Computed values

## Nb_2 on single-layer MoS$_2$, lowest form found, unreacted with the surface
rev-vdW-DF2 results
remark: the same calculation in r2SCAN+rVV10 missed its lab check
island binding energy per atom with respect to well-separated adatoms (> 0 if bound): 1.24 eV
single-atom removal energy, referenced to an isolated adatom on the surface: 2.49 eV
formation energy per metal atom (reference: bulk metal): 3.15 eV

## ligand-exchange intermediate for RhCl(PF3)2(g) + AlH(CH3)2(g) → RhH(PF3)2(g) + Al(CH3)2Cl(g), singlet, with both the old and the new bonds
ωB97X-D3(BJ) results
Rh-Cl bond length (bond that breaks during the reaction): 2.39 Å
MBO(Rh–Cl) for the bond broken during the reaction: 0.52
Al-H bond length (bond that breaks during the reaction): 1.80 Å
MBO(Al–H) for the bond broken during the reaction: 0.35
Rh–H separation for the bond created by the reaction: 1.68 Å
MBO(Rh–H) for the bond formed during the reaction: 0.52